Calculations on Ag substituting for Pd (Ag_Pd) in rhombohedral SrPdBi2O6 in R3 (1 in every 4 substituted) with HSE06 (remark: doubtful: a missing or small moment may come from starting with too little spin, or none) yield a computed highest occupied to lowest unoccupied eigenvalue gap of 0.000 eV.
With vdW-DF2, we obtain for monoclinic Hf5Te4Se4 in C2/m a density of electronic states g(E) within roughly 0.4 eV on either side of the Fermi level of 0.457 states/eV per atom.